Relaxed structures from a DFT study of Sc(Me-amd)3 adsorbed on Al/Sc-terminated Al3Sc(111) precovered with 6.9 H per nm²

They can include metastable forms and reference structures, such as a clean host or a free molecule. Learned potentials proposed many of the starting structures, and made any amorphous part.

A slab (Al84C12H41N6Sc29), relaxed in rev-vdW-DF2 with the first 56 atoms held:
172
Lattice="15.3199 0 0 -7.66 13.2674 0 0 0 30" pbc="T T F"
Sc 0 0 6
Al 7.66 0 6
Al 2.736 0.948 6
Al 10.396 0.948 6
Sc 5.471 1.895 6
Al 13.131 1.895 6
Al 0.547 2.843 6
Al 8.207 2.843 6
Al 3.283 3.791 6
Sc 10.943 3.791 6
Al -1.641 4.738 6
Al 6.019 4.738 6
Sc 1.094 5.686 6
Al 8.754 5.686 6
Al -3.83 6.634 6
Al 3.83 6.634 6
Al -1.094 7.581 6
Sc 6.566 7.581 6
Al 1.641 8.529 6
Al 9.301 8.529 6
Sc -3.283 9.477 6
Al 4.377 9.477 6
Al -0.547 10.424 6
Al 7.113 10.424 6
Al -5.471 11.372 6
Sc 2.189 11.372 6
Al -2.736 12.32 6
Al 4.924 12.32 6
Al 6.019 0.316 8.364
Al 13.678 0.316 8.364
Al 1.094 1.264 8.364
Sc 8.754 1.264 8.364
Al 3.83 2.211 8.364
Al 11.49 2.211 8.364
Sc -1.094 3.159 8.364
Al 6.566 3.159 8.364
Al 1.641 4.107 8.364
Al 9.301 4.107 8.364
Sc 4.377 5.054 8.364
Al 12.037 5.054 8.364
Al -0.547 6.002 8.364
Al 7.113 6.002 8.364
Al 2.189 6.95 8.364
Sc 9.848 6.95 8.364
Al -2.736 7.897 8.364
Al 4.924 7.897 8.364
Sc 0 8.845 8.364
Al 7.66 8.845 8.364
Al -4.924 9.793 8.364
Al 2.736 9.793 8.364
Al -2.189 10.74 8.364
Sc 5.471 10.74 8.364
Al 0.547 11.688 8.364
Al 8.207 11.688 8.364
Sc -4.377 12.636 8.364
Al 3.283 12.636 8.364
Al 7.088 1.586 10.728
Sc 2.188 2.534 10.693
Al 9.841 2.512 10.712
Sc 7.668 4.425 10.731
Al 10.394 5.386 10.71
Al 5.478 6.333 10.729
Al 8.202 7.273 10.729
Sc 3.272 8.218 10.72
Al 6.018 9.153 10.733
Al 1.106 10.124 10.74
Sc 8.749 10.115 10.729
Al -3.825 11.033 10.732
Sc -1.1 12.004 10.711
Al 4.358 0.636 10.763
Sc 12.058 0.65 10.78
Al -0.546 1.578 10.79
Al 4.913 3.483 10.759
Al 12.605 3.47 10.77
Al 0.008 4.429 10.798
Al 2.749 5.389 10.787
Sc -2.183 6.287 10.78
Al 0.545 7.241 10.773
Al -4.362 8.207 10.754
Al -1.638 9.131 10.777
Al 3.857 11.056 10.81
Al 6.574 12.024 10.77
Al -6.034 12.954 10.754
Al 1.66 12.953 10.765
Al 0.557 2.84 13.021
Sc 10.843 3.81 13.028
Al 7.662 0.012 13.089
Al 2.713 0.935 13.148
Sc 5.477 1.904 13.115
Al 8.211 2.785 13.124
Al 5.954 4.766 13.115
Al 8.785 5.737 13.122
Sc 6.6 7.581 13.113
Al 9.316 8.514 13.103
Sc -3.308 9.498 13.134
Al -0.565 10.411 13.088
Al -5.445 11.434 13.123
Sc 2.158 11.356 13.141
Al -2.771 12.338 13.086
Al 10.331 0.978 13.153
Al 3.281 3.836 13.154
Al 3.863 6.636 13.179
Al 11.413 6.633 13.157
Al -1.075 7.597 13.194
Al 1.545 8.532 13.152
Al 4.389 9.441 13.179
Al 7.024 10.437 13.155
Al 4.935 12.272 13.189
Sc -0.005 0.008 13.273
Sc 1.083 5.673 13.291
Al 13.048 1.944 13.486
Al -1.74 4.721 13.489
H 6.013 0.179 14.147
H 3.725 2.22 14.098
H 6.658 3.277 14.141
H 9.138 4.141 14.133
H 7.206 5.882 14.138
H 2.285 7.115 14.13
H 7.775 8.951 14.146
H -2.092 10.847 14.146
H 8.274 11.486 14.118
H -2.715 7.831 14.176
H 2.703 9.641 14.166
H -5.077 9.844 14.161
H 0.387 11.731 14.16
H 3.297 12.716 14.169
N 13.065 1.641 15.617
N -1.613 4.985 15.626
N -0.226 0.598 15.703
Sc -0.227 2.983 15.742
N 0.657 5.209 15.706
H 11.277 2.719 15.778
H 11.645 4.649 15.772
H 2.717 5.119 16.046
C 13.836 0.659 16.148
H 11.088 1.01 16.141
H 3.361 2.352 16.06
H -5.941 13.189 16.051
C -0.533 5.6 16.168
H -3.214 6.299 16.166
C 11.769 1.868 16.264
C -2.902 5.246 16.272
H 8.142 11.952 16.345
H 2.021 6.719 16.367
C 1.841 5.635 16.461
C -6.949 13.025 16.455
N 1.541 2.647 17.03
C 2.96 2.382 17.08
H -1.627 7.119 17.25
H 0.14 7.352 17.205
H 6.152 12.032 17.152
H 4.586 12.883 17.175
C 5.672 13.016 17.231
H 11.878 2.086 17.339
H 12.432 4.984 17.343
C -0.661 6.604 17.278
H 0.717 0.013 17.529
H 1.757 5.378 17.532
H 3.194 1.409 17.555
H 3.519 3.161 17.634
N -0.467 3.017 17.957
H 13.577 0.166 18.222
C 0.84 2.766 18.151
H -0.566 6.103 18.255
H 12.942 3.379 18.711
C -1.365 3.174 19.08
C 1.482 2.626 19.508
H 1.986 1.65 19.589
H 2.263 3.391 19.638
H 13.887 2.269 19.715
H -1.089 4.017 19.744
H 0.763 2.718 20.328

A slab (Al84C12H41N6Sc29), relaxed in rev-vdW-DF2 with the first 56 atoms held:
172
Lattice="15.3199 0 0 -7.66 13.2674 0 0 0 30" pbc="T T F"
Sc 0 0 6
Al 7.66 0 6
Al 2.736 0.948 6
Al 10.396 0.948 6
Sc 5.471 1.895 6
Al 13.131 1.895 6
Al 0.547 2.843 6
Al 8.207 2.843 6
Al 3.283 3.791 6
Sc 10.943 3.791 6
Al -1.641 4.738 6
Al 6.019 4.738 6
Sc 1.094 5.686 6
Al 8.754 5.686 6
Al -3.83 6.634 6
Al 3.83 6.634 6
Al -1.094 7.581 6
Sc 6.566 7.581 6
Al 1.641 8.529 6
Al 9.301 8.529 6
Sc -3.283 9.477 6
Al 4.377 9.477 6
Al -0.547 10.424 6
Al 7.113 10.424 6
Al -5.471 11.372 6
Sc 2.189 11.372 6
Al -2.736 12.32 6
Al 4.924 12.32 6
Al 6.019 0.316 8.364
Al 13.678 0.316 8.364
Al 1.094 1.264 8.364
Sc 8.754 1.264 8.364
Al 3.83 2.211 8.364
Al 11.49 2.211 8.364
Sc -1.094 3.159 8.364
Al 6.566 3.159 8.364
Al 1.641 4.107 8.364
Al 9.301 4.107 8.364
Sc 4.377 5.054 8.364
Al 12.037 5.054 8.364
Al -0.547 6.002 8.364
Al 7.113 6.002 8.364
Al 2.189 6.95 8.364
Sc 9.848 6.95 8.364
Al -2.736 7.897 8.364
Al 4.924 7.897 8.364
Sc 0 8.845 8.364
Al 7.66 8.845 8.364
Al -4.924 9.793 8.364
Al 2.736 9.793 8.364
Al -2.189 10.74 8.364
Sc 5.471 10.74 8.364
Al 0.547 11.688 8.364
Al 8.207 11.688 8.364
Sc -4.377 12.636 8.364
Al 3.283 12.636 8.364
Sc 12.022 0.637 10.728
Sc 2.172 2.521 10.692
Al 9.835 2.531 10.745
Sc 7.666 4.431 10.73
Al 2.724 5.362 10.729
Sc -2.178 6.3 10.71
Al 5.492 6.329 10.741
Al 0.571 7.268 10.748
Sc 3.299 8.198 10.72
Al 1.127 10.12 10.711
Sc 8.735 10.102 10.706
Al 3.853 11.068 10.74
Sc -1.073 12.001 10.745
Al 6.57 12.027 10.722
Al -6.003 12.927 10.74
Al 1.625 12.97 10.74
Al 4.401 0.651 10.758
Al -0.55 1.593 10.766
Al 7.07 1.593 10.758
Al 4.914 3.492 10.849
Al 12.577 3.461 10.773
Al -0.013 4.422 10.764
Al 10.387 5.381 10.786
Al 8.232 7.282 10.788
Al -4.34 8.215 10.835
Al -1.656 9.155 10.795
Al 6.005 9.174 10.765
Al -3.811 11.022 10.773
Al 2.73 0.888 13.044
Sc 2.223 11.404 13.04
Al -2.835 12.375 13.007
Al 10.311 0.935 13.105
Al 8.18 2.781 13.118
Sc 10.898 3.749 13.139
Al 3.233 3.793 13.139
Sc 1.106 5.702 13.116
Al -1.033 7.564 13.073
Sc 6.551 7.631 13.135
Al 1.691 8.56 13.133
Al -0.414 10.337 13.086
Al 7.032 10.465 13.134
Al -5.449 11.327 13.093
Sc -7.637 13.26 13.099
Al 13.166 1.889 13.206
Al 0.525 2.876 13.17
Al -1.67 4.696 13.193
Al 6.038 4.78 13.186
Al 8.746 5.738 13.212
Al 3.875 6.536 13.168
Al 11.488 6.608 13.194
Al 9.367 8.536 13.203
Al 4.345 9.522 13.169
Al 4.961 12.325 13.198
Sc 5.44 1.867 13.338
Al 7.684 0.022 13.542
Sc -3.174 9.556 13.486
H 1.245 1.298 14.101
H 3.573 2.211 14.071
H -0.641 6.064 14.142
H 2.315 7.029 14.148
H -2.497 7.725 14.137
H 4.776 7.918 14.144
H 0.543 11.521 14.057
H 8.267 11.574 14.124
H 3.358 12.742 14.115
H 11.385 2.026 14.159
H 6.64 3.345 14.175
H 9.13 4.007 14.168
H 7.658 9.05 14.15
H -1.499 10.38 14.41
N 7.53 0.027 15.637
N 5.614 1.292 15.73
N -3.479 10.038 15.84
H 0.292 9.241 15.896
Sc -2.164 11.949 15.889
H 1.453 11.945 15.898
N -4.397 12.077 16.145
H 9.583 0.372 16.15
C 6.84 1.058 16.198
H 3.783 2.227 16.152
H -6.421 12.735 16.187
H 2.464 0.736 16.291
H 5.172 3.299 16.336
H -3.972 8.003 16.339
H -2.244 8.396 16.281
C -4.529 10.779 16.312
C 1.116 12.904 16.313
C 4.821 2.263 16.496
C -3.227 8.785 16.571
C -5.431 12.982 16.61
H 9.482 9.107 16.694
H 8.703 10.705 16.83
C 0.181 9.553 16.945
C -5.693 10.144 17.022
N -0.746 10.657 17.02
H 7.095 2.912 17.246
C 7.436 1.872 17.314
H 8.53 1.86 17.277
H 1.193 9.825 17.307
H 0.961 12.766 17.394
H -0.149 8.668 17.522
H 4.839 2.051 17.578
H -3.217 8.945 17.665
H -5.521 12.974 17.712
H -5.525 10.143 18.113
N -2.005 12.176 18.067
C -1.162 11.134 18.184
H 7.121 1.475 18.292
H 4.243 0.212 18.865
C -2.702 12.72 19.209
H 0.359 10.414 19.523
C -0.734 10.543 19.502
H -1.173 9.54 19.628
H -3.283 11.96 19.769
H -2.027 13.215 19.935
H -1.034 11.161 20.355

A slab (Al84C12H41N6Sc29), relaxed in rev-vdW-DF2 with the first 56 atoms held:
172
Lattice="15.3199 0 0 -7.66 13.2674 0 0 0 30" pbc="T T F"
Sc 0 0 6
Al 7.66 0 6
Al 2.736 0.948 6
Al 10.396 0.948 6
Sc 5.471 1.895 6
Al 13.131 1.895 6
Al 0.547 2.843 6
Al 8.207 2.843 6
Al 3.283 3.791 6
Sc 10.943 3.791 6
Al -1.641 4.738 6
Al 6.019 4.738 6
Sc 1.094 5.686 6
Al 8.754 5.686 6
Al -3.83 6.634 6
Al 3.83 6.634 6
Al -1.094 7.581 6
Sc 6.566 7.581 6
Al 1.641 8.529 6
Al 9.301 8.529 6
Sc -3.283 9.477 6
Al 4.377 9.477 6
Al -0.547 10.424 6
Al 7.113 10.424 6
Al -5.471 11.372 6
Sc 2.189 11.372 6
Al -2.736 12.32 6
Al 4.924 12.32 6
Al 6.019 0.316 8.364
Al 13.678 0.316 8.364
Al 1.094 1.264 8.364
Sc 8.754 1.264 8.364
Al 3.83 2.211 8.364
Al 11.49 2.211 8.364
Sc -1.094 3.159 8.364
Al 6.566 3.159 8.364
Al 1.641 4.107 8.364
Al 9.301 4.107 8.364
Sc 4.377 5.054 8.364
Al 12.037 5.054 8.364
Al -0.547 6.002 8.364
Al 7.113 6.002 8.364
Al 2.189 6.95 8.364
Sc 9.848 6.95 8.364
Al -2.736 7.897 8.364
Al 4.924 7.897 8.364
Sc 0 8.845 8.364
Al 7.66 8.845 8.364
Al -4.924 9.793 8.364
Al 2.736 9.793 8.364
Al -2.189 10.74 8.364
Sc 5.471 10.74 8.364
Al 0.547 11.688 8.364
Al 8.207 11.688 8.364
Sc -4.377 12.636 8.364
Al 3.283 12.636 8.364
Sc 12.062 0.651 10.696
Sc 2.198 2.54 10.698
Al 12.572 3.485 10.718
Sc 7.656 4.413 10.727
Sc -2.199 6.325 10.719
Al 8.212 7.258 10.731
Al -4.391 8.207 10.712
Sc 3.277 8.223 10.731
Al 6.044 9.142 10.709
Al -1.64 9.164 10.733
Sc 8.759 10.114 10.741
Al -3.826 11.059 10.708
Al -6.045 12.964 10.728
Al 4.388 0.617 10.786
Al -0.522 1.61 10.764
Al 7.107 1.562 10.76
Al 9.855 2.5 10.782
Al 4.91 3.474 10.794
Al 0.019 4.463 10.777
Al 2.72 5.392 10.79
Al 10.408 5.358 10.752
Al 5.462 6.321 10.759
Al 0.517 7.279 10.794
Al 1.083 10.103 10.784
Al 3.858 11.045 10.817
Sc -1.084 11.992 10.811
Al 6.574 12.028 10.752
Al 1.666 12.916 10.79
Al 1.561 8.534 13.031
Sc -3.362 9.494 13.05
Sc 0.015 0.013 13.123
Al 2.723 0.943 13.074
Al 10.436 0.888 13.149
Al 13.195 1.941 13.105
Al 8.225 2.792 13.123
Al 0.592 2.905 13.133
Sc 10.971 3.78 13.123
Al -1.608 4.673 13.117
Al 5.981 4.758 13.134
Al 8.804 5.685 13.093
Al 11.468 6.659 13.146
Sc 6.643 7.572 13.111
Al 9.34 8.471 13.127
Al 7.031 10.447 13.132
Al -5.419 11.44 13.131
Al 4.924 12.355 13.092
Al 7.782 0.056 13.15
Sc 5.462 1.89 13.171
Al 3.243 3.852 13.17
Al 3.887 6.633 13.175
Al -1.174 7.665 13.155
Al 4.463 9.441 13.158
Al -2.795 12.301 13.2
Sc 1.056 5.764 13.374
Sc 2.212 11.294 13.36
Al -0.604 10.417 13.527
H 1.215 1.344 14.144
H 11.588 2.1 14.144
H 3.663 2.181 14.145
H 9.178 4.06 14.148
H 12.151 5.116 14.131
H 7.256 5.884 14.148
H -0.845 5.987 14.102
H 7.836 8.915 14.143
H -5.082 9.807 14.127
H 8.291 11.566 14.141
H 13.639 0.531 14.173
H 6.59 3.332 14.178
H 5.502 0.2 14.346
H 3.403 9.983 14.336
N -0.555 10.532 15.569
N 1.613 11.345 15.613
N 1.222 6.165 15.72
H -2.516 9.797 15.696
Sc 0.581 8.385 15.812
H -2.717 6.807 15.864
H 3.649 11.777 15.853
H -0.469 4.977 16.09
N 2.706 7.82 16.134
H 4.819 8.015 16.071
H -2.379 11.532 16.094
H 1.052 4.077 16.222
C 2.446 6.535 16.229
C -1.888 10.55 16.197
C 0.424 11.278 16.183
C 0.572 5.05 16.429
C 2.699 11.984 16.366
H 2.587 13.082 16.402
H 3.152 4.528 16.592
H 3.923 9.457 16.573
H 4.41 5.789 16.665
C 3.946 8.364 16.655
C 3.364 5.557 16.907
C -2.429 6.976 16.911
N -1.176 7.693 16.947
H -0.772 12.692 17.234
H -1.845 10.273 17.261
H -2.379 5.987 17.407
H -3.253 7.544 17.386
H 2.777 11.597 17.397
C 0.077 12.022 17.444
H 0.564 5.213 17.523
H 4.107 8.091 17.713
H 0.908 12.63 17.811
H 3.253 5.619 18.004
N 0.528 8.71 17.985
C -0.604 8.003 18.11
H -0.236 11.33 18.238
H 2.25 9.577 18.764
C 1.383 8.999 19.112
C -1.194 7.579 19.43
H -1.251 6.48 19.483
H -2.226 7.95 19.518
H 1.777 8.088 19.605
H 0.883 9.605 19.892
H -0.613 7.942 20.284

A slab (Al84C12H41N6Sc29), relaxed in rev-vdW-DF2 with the first 56 atoms held:
172
Lattice="15.3199 0 0 -7.66 13.2674 0 0 0 30" pbc="T T F"
Sc 0 0 6
Al 7.66 0 6
Al 2.736 0.948 6
Al 10.396 0.948 6
Sc 5.471 1.895 6
Al 13.131 1.895 6
Al 0.547 2.843 6
Al 8.207 2.843 6
Al 3.283 3.791 6
Sc 10.943 3.791 6
Al -1.641 4.738 6
Al 6.019 4.738 6
Sc 1.094 5.686 6
Al 8.754 5.686 6
Al -3.83 6.634 6
Al 3.83 6.634 6
Al -1.094 7.581 6
Sc 6.566 7.581 6
Al 1.641 8.529 6
Al 9.301 8.529 6
Sc -3.283 9.477 6
Al 4.377 9.477 6
Al -0.547 10.424 6
Al 7.113 10.424 6
Al -5.471 11.372 6
Sc 2.189 11.372 6
Al -2.736 12.32 6
Al 4.924 12.32 6
Al 6.019 0.316 8.364
Al 13.678 0.316 8.364
Al 1.094 1.264 8.364
Sc 8.754 1.264 8.364
Al 3.83 2.211 8.364
Al 11.49 2.211 8.364
Sc -1.094 3.159 8.364
Al 6.566 3.159 8.364
Al 1.641 4.107 8.364
Al 9.301 4.107 8.364
Sc 4.377 5.054 8.364
Al 12.037 5.054 8.364
Al -0.547 6.002 8.364
Al 7.113 6.002 8.364
Al 2.189 6.95 8.364
Sc 9.848 6.95 8.364
Al -2.736 7.897 8.364
Al 4.924 7.897 8.364
Sc 0 8.845 8.364
Al 7.66 8.845 8.364
Al -4.924 9.793 8.364
Al 2.736 9.793 8.364
Al -2.189 10.74 8.364
Sc 5.471 10.74 8.364
Al 0.547 11.688 8.364
Al 8.207 11.688 8.364
Sc -4.377 12.636 8.364
Al 3.283 12.636 8.364
Al 7.087 1.586 10.728
Sc 2.188 2.535 10.693
Al 9.841 2.513 10.712
Sc 7.668 4.425 10.731
Al 10.394 5.387 10.71
Al 5.478 6.334 10.728
Al 8.201 7.273 10.729
Sc 3.272 8.219 10.72
Al 6.018 9.154 10.733
Al 1.106 10.125 10.74
Sc 8.749 10.115 10.729
Al -3.825 11.034 10.732
Sc -1.1 12.005 10.71
Al 4.357 0.636 10.763
Sc 12.058 0.65 10.781
Al -0.546 1.579 10.791
Al 4.913 3.484 10.759
Al 12.605 3.472 10.77
Al 0.007 4.429 10.797
Al 2.749 5.39 10.786
Sc -2.183 6.288 10.78
Al 0.545 7.242 10.772
Al -4.362 8.208 10.754
Al -1.638 9.132 10.777
Al 3.857 11.057 10.81
Al 6.574 12.025 10.771
Al -6.034 12.955 10.755
Al 1.66 12.954 10.765
Al 0.557 2.842 13.021
Sc 10.843 3.811 13.028
Al 7.661 0.013 13.088
Al 2.713 0.937 13.15
Sc 5.477 1.904 13.115
Al 8.211 2.786 13.124
Al 5.954 4.767 13.115
Al 8.785 5.737 13.122
Sc 6.6 7.582 13.113
Al 9.316 8.515 13.103
Sc -3.308 9.499 13.133
Al -0.564 10.412 13.088
Al -5.445 11.435 13.124
Sc 2.158 11.357 13.142
Al -2.772 12.339 13.086
Al 10.331 0.98 13.155
Al 3.282 3.837 13.152
Al 3.863 6.637 13.178
Al 11.413 6.634 13.156
Al -1.075 7.598 13.193
Al 1.545 8.533 13.152
Al 4.389 9.442 13.179
Al 7.024 10.438 13.155
Al 4.934 12.274 13.19
Sc -0.007 0.011 13.276
Sc 1.084 5.675 13.288
Al 13.048 1.947 13.485
Al -1.74 4.725 13.49
H 6.012 0.18 14.147
H 3.725 2.221 14.097
H 6.658 3.278 14.141
H 9.139 4.143 14.133
H 7.207 5.883 14.138
H 2.285 7.116 14.13
H 7.775 8.952 14.146
H -2.092 10.848 14.146
H 8.274 11.487 14.118
H -2.712 7.833 14.175
H 2.702 9.642 14.166
H -5.077 9.845 14.161
H 0.387 11.732 14.16
H 3.295 12.72 14.171
N 13.063 1.655 15.613
N -1.607 4.996 15.631
N -0.239 0.592 15.702
Sc -0.227 2.988 15.742
N 0.666 5.202 15.708
H 11.285 2.751 15.767
H 11.648 4.682 15.782
H 2.725 5.098 16.045
H 11.081 1.047 16.15
H 3.367 2.393 16.059
H -5.959 13.173 16.053
C 13.827 0.672 16.153
C -0.522 5.609 16.166
H -3.194 6.33 16.16
C 11.771 1.901 16.261
C -2.893 5.275 16.276
H 2.042 6.705 16.358
H 8.116 11.945 16.353
C 1.854 5.623 16.458
C -6.967 13.017 16.458
N 1.539 2.638 17.029
C 2.96 2.376 17.077
H -1.601 7.148 17.232
H 0.168 7.365 17.184
H 6.157 12.078 17.224
H 4.572 12.889 17.154
C 5.652 13.051 17.248
H 11.885 2.13 17.334
H -2.88 5.024 17.349
C -0.639 6.625 17.265
H 0.702 0.01 17.531
H 3.194 1.382 17.507
H 1.769 5.372 17.53
H 3.512 3.13 17.67
N -0.465 3.023 17.957
H 13.503 0.243 18.233
C 0.841 2.765 18.151
H -0.549 6.133 18.247
H 12.954 3.431 18.714
C -1.356 3.206 19.081
C 1.482 2.635 19.509
H 2.095 1.723 19.555
H 13.878 2.305 19.721
H 2.166 3.481 19.686
H -1.06 4.045 19.742
H 0.748 2.61 20.32

A slab (Al84C12H41N6Sc29), relaxed in rev-vdW-DF2 with the first 56 atoms held:
172
Lattice="15.3199 0 0 -7.66 13.2674 0 0 0 30" pbc="T T F"
Sc 0 0 6
Al 7.66 0 6
Al 2.736 0.948 6
Al 10.396 0.948 6
Sc 5.471 1.895 6
Al 13.131 1.895 6
Al 0.547 2.843 6
Al 8.207 2.843 6
Al 3.283 3.791 6
Sc 10.943 3.791 6
Al -1.641 4.738 6
Al 6.019 4.738 6
Sc 1.094 5.686 6
Al 8.754 5.686 6
Al -3.83 6.634 6
Al 3.83 6.634 6
Al -1.094 7.581 6
Sc 6.566 7.581 6
Al 1.641 8.529 6
Al 9.301 8.529 6
Sc -3.283 9.477 6
Al 4.377 9.477 6
Al -0.547 10.424 6
Al 7.113 10.424 6
Al -5.471 11.372 6
Sc 2.189 11.372 6
Al -2.736 12.32 6
Al 4.924 12.32 6
Al 6.019 0.316 8.364
Al 13.678 0.316 8.364
Al 1.094 1.264 8.364
Sc 8.754 1.264 8.364
Al 3.83 2.211 8.364
Al 11.49 2.211 8.364
Sc -1.094 3.159 8.364
Al 6.566 3.159 8.364
Al 1.641 4.107 8.364
Al 9.301 4.107 8.364
Sc 4.377 5.054 8.364
Al 12.037 5.054 8.364
Al -0.547 6.002 8.364
Al 7.113 6.002 8.364
Al 2.189 6.95 8.364
Sc 9.848 6.95 8.364
Al -2.736 7.897 8.364
Al 4.924 7.897 8.364
Sc 0 8.845 8.364
Al 7.66 8.845 8.364
Al -4.924 9.793 8.364
Al 2.736 9.793 8.364
Al -2.189 10.74 8.364
Sc 5.471 10.74 8.364
Al 0.547 11.688 8.364
Al 8.207 11.688 8.364
Sc -4.377 12.636 8.364
Al 3.283 12.636 8.364
Al 4.361 0.638 10.743
Sc 12.029 0.639 10.718
Al 7.074 1.585 10.72
Sc 2.182 2.531 10.706
Al 9.837 2.529 10.733
Sc 7.657 4.422 10.727
Al 2.716 5.373 10.728
Sc -2.179 6.305 10.712
Al 5.484 6.327 10.742
Sc 3.294 8.208 10.727
Al 1.113 10.117 10.729
Sc 8.75 10.118 10.731
Sc -1.092 12 10.702
Al 6.574 12.021 10.738
Al -0.522 1.586 10.786
Al 4.895 3.496 10.819
Al 12.584 3.456 10.775
Al -0.013 4.425 10.76
Al 10.383 5.369 10.774
Al 0.561 7.286 10.762
Al 8.225 7.28 10.783
Al -4.353 8.206 10.815
Al -1.661 9.158 10.772
Al 6.004 9.172 10.755
Al -3.813 11.031 10.825
Al 3.834 11.076 10.762
Al -5.956 12.944 10.801
Al 1.619 12.964 10.752
Al 7.635 0.021 13.11
Al 10.329 0.946 13.1
Sc 5.424 1.872 13.149
Al 8.179 2.761 13.123
Sc 10.888 3.737 13.13
Sc 1.097 5.71 13.115
Al -1.022 7.599 13.103
Sc 6.528 7.617 13.122
Al -0.465 10.348 13.107
Al 6.996 10.444 13.127
Sc 2.172 11.411 13.105
Al -2.689 12.328 13.094
Sc -7.613 13.236 13.116
Al 13.167 1.877 13.202
Al 0.501 2.89 13.162
Al 3.25 3.815 13.15
Al -1.674 4.686 13.193
Al 6.022 4.763 13.172
Al 8.72 5.712 13.218
Al 3.864 6.527 13.171
Al 11.453 6.559 13.18
Al 9.332 8.49 13.172
Al 1.683 8.572 13.17
Al 4.329 9.534 13.188
Al -5.466 11.269 13.192
Al 4.933 12.344 13.186
Sc -3.219 9.451 13.428
Al 2.866 0.519 13.955
H 1.217 1.349 14.039
H 11.423 2.039 14.15
H 3.675 2.233 14.091
H 6.627 3.215 14.14
H -0.641 6.106 14.145
H -2.574 7.639 14.082
H 4.758 7.877 14.147
H 7.637 9.001 14.119
H -1.961 10.913 14.051
H 0.425 11.722 14.116
H 3.274 12.797 14.149
H 9.12 3.955 14.173
H 2.298 7.037 14.154
H 8.018 11.507 14.158
N -3.197 9.498 15.838
N 2.877 0.452 15.981
H 10.267 8.52 15.963
H 8.42 10.139 15.95
H 7.172 0.699 16.127
H -3.68 7.417 16.126
H -6.819 13.242 16.134
Sc -3.533 11.721 16.229
N 5.099 0.551 16.278
C -4.046 8.427 16.385
C -1.954 9.592 16.426
C 3.948 1.113 16.549
H 1.187 1.691 16.451
H 6.391 2.23 16.544
H -1.602 7.459 16.523
H 0.62 10.557 16.47
N -1.488 10.815 16.512
C 1.56 0.664 16.599
C 6.353 1.14 16.713
H -0.153 8.47 16.753
H 2.999 3.001 16.948
C -1.228 8.39 16.965
C 8.562 10.399 17.007
C -0.168 11.052 17.066
H 0.047 12.125 17.06
N -5.464 11.017 17.179
H 7.728 11.075 17.287
C 3.739 2.327 17.404
H -4.127 8.498 17.486
H 4.673 2.875 17.561
H 8.444 9.468 17.594
H 1.589 0.439 17.677
H 6.545 0.949 17.784
H -1.345 8.328 18.061
H -0.084 10.69 18.107
H 3.351 2.023 18.39
C -4.977 11.244 18.389
N -3.767 11.83 18.378
H -2.033 12.504 19.302
C -5.72 10.873 19.647
H 8.588 11.306 19.63
C -3.006 12.076 19.58
H 9.473 9.78 19.705
H -2.8 11.157 20.162
H -3.495 12.797 20.263
H -5.204 11.212 20.551
